Simulation summary

1. amorphous InGaZnO4 with a low mass density of 5.24 g cm⁻³, O vacancy (charge +1; the missing O was bonded to 2 In and 1 Zn; nearest metals In at 2.0 Å, In at 2.0 Å, Zn at 2.2 Å, Zn at 3.1 Å and Ga at 3.1 Å): LAK on r2SCAN geometries (remark: not checked against measurements; a learned potential made the glass; this form is never the stable one in HSE06) standard deviation of the complete electron paramagnetic resonance line shape from hyperfine coupling to indium, gallium and hydrogen nuclei 335.2 mT, root-mean-square width of the entire electron spin resonance spectrum arising from indium, gallium and hydrogen hyperfine interactions (neglecting the nucleus that broadens it most) 92.3 mT, normalized participation ratio of the spin density (~170-atom cell) 0.051